At the DFT (PBEsol) level, Li2InGaS4 (space group I-4) (remark: without LO-TO splitting) shows a highest Γ-point phonon frequency of 391 cm^-1.